crystal & space group & functional & result \\
\hline
La₄SiO₈ & Pnma & r2SCAN meta-GGA & mean phonon frequency (La) 141 cm-1; mean phonon frequency (Si) 563 cm-1; mean phonon frequency (O) 394 cm-1 \\
Sr₂Ag₂ZrS₅ & C2/m & r2SCAN meta-GGA & mean phonon frequency (Ag) 69 cm-1; mean phonon frequency (Sr) 110 cm-1; mean phonon frequency (Zr) 140 cm-1; mean phonon frequency (S) 219 cm-1 \\
Ca₂Ru₂O₇ & Ima2 & r2SCAN meta-GGA & mean phonon frequency (Ca) 185 cm-1; mean phonon frequency (Ru) 255 cm-1; mean phonon frequency (O) 419 cm-1 \\
Pd3Ag2S & P4132 & r2SCAN meta-GGA & mean phonon frequency (Pd) 106 cm-1; mean phonon frequency (Ag) 99 cm-1; mean phonon frequency (S) 319 cm-1 \\
spinel CoRh₂S₄ & - & r2SCAN meta-GGA & mean phonon frequency (Co) 184 cm-1; mean phonon frequency (Rh) 193 cm-1; mean phonon frequency (S) 298 cm-1 \\
SrIn₂ & P6₃/mmc & r2SCAN meta-GGA & mean phonon frequency (Sr) 106 cm-1; mean phonon frequency (In) 99 cm-1 \\
MgNiSi₂O₆ & C2/c & r²SCAN+U & mean phonon frequency (Mg) 308 cm-1; mean phonon frequency (Ni) 231 cm-1; mean phonon frequency (Si) 586 cm-1; mean phonon frequency (O) 528 cm-1 \\
La(HCO2)3 & R3m & r2SCAN meta-GGA & mean phonon frequency (La) 135 cm-1; mean phonon frequency (H) 1651 cm-1; mean phonon frequency (C) 906 cm-1; mean phonon frequency (O) 468 cm-1 \\